Calculated properties

FeCo₃Al₂ in No. 164 was studied in RPBE (remark: on (10−12)), where its E_pzc from RPBE equals -0.14 V and its C_dl (RPBE) equals 18.7 μF/cm².
Within RPBE, In₂BiTe in No. 166 (face: (1 0 4)) (remark: on (10−14)) is found to have an E_pzc from RPBE of -0.59 V and a C_dl (RPBE) of 17.1 μF/cm².
CuAl2-type diiron boride (face: (2 1 1)) was studied in RPBE (remark: on (211)), where its E_pzc from RPBE equals -0.22 V and its C_dl (RPBE) equals 19.7 μF/cm².
HgZnSn₂Sb₄ in No. 82 (face: (1 1 0)) was studied in RPBE (remark: on (110)), where its E_pzc from RPBE equals -0.50 V and its C_dl (RPBE) equals 9.9 μF/cm².
Pt₃Bi₄Te₂ in No. 143 was studied in RPBE (remark: on (10−11)), where its E_pzc from RPBE equals -0.53 V and its C_dl (RPBE) equals 16.7 μF/cm².
Pd5B in P21/c (face: (2 2 -1)) was studied in RPBE (remark: on (22−1)), where its E_pzc from RPBE equals 0.13 V and its C_dl (RPBE) equals 15.8 μF/cm².
δ-AuSn in P63/mmc (face: (1 0 1)) was studied in RPBE (remark: on (10−11)), where its E_pzc from RPBE equals -0.44 V and its C_dl (RPBE) equals 16.3 μF/cm².